DFT results

compound & symmetry & theory & remark & ΔH$_f$ [eV atom⁻¹] \\
\hline
Fe$_4$AsP$_3$Te$_4$ & P1 & r²SCAN & - & -0.2 \\
Al$_3$BN$_2$Sb$_2$ & Cm & DFT-LDA & - & -0.4 \\
C$_3$Si$_4$Ge$_7$ & R3m & r²SCAN & - & 0.5 \\
Ti4IrPd & P4/mmm & r²SCAN & - & -0.6 \\
ordered LaZnAs$_{0.75}$P$_{0.25}$ & Imm2 & DFT-LDA & doubtful: it includes the strain energy of another functional's geometry & -0.9 \\
CaSnSSe & Pmm2 & DFT-LDA & - & -1.3 \\
TaPdSi & P$\bar{6}$2m & r²SCAN & - & -0.6 \\
TiNbSe$_4$ & P$\bar{3}$m1 & r²SCAN+D3(BJ) & - & -1.1 \\
Cu$_2$CdGeSe$_2$Te$_2$ & C2 & DFT-LDA & - & -0.1 \\
CuCrSe2 & R3m & PET-OMat-S (machine-learned potential) & - & -0.4 \\
NiCo2Si2 & P3m1 & r²SCAN+rVV10 & - & -0.3 \\
CaSiAs$_2$ & I$\bar{4}$2d & DFT-LDA & - & -0.6 \\